DFT results

According to DFT-PBE, Hf2Pd in I4/mmm has a net spin moment of 0.00 μB per atom.

According to VASP (PBEsol with hybrid band edges), boron-doped diamond (C) with [B] = 10^20.1 cm⁻³ grown at 1700 °C (remark: in holes, at the solubility limit) has a log10 of the doping limit per cubic centimeter of 17.76.